formula & space group & case & method & result \\
\hline
Ru2IrO6 & - & (0001) film, about 8 Å thick ({111} on the underlying cubic axes), with S for the outermost O & rMS-RPBEl & work function 5.1 eV \\
WRh2Al & P4/mmm & - & MS-PBEl & volume 14 Å³ per atom \\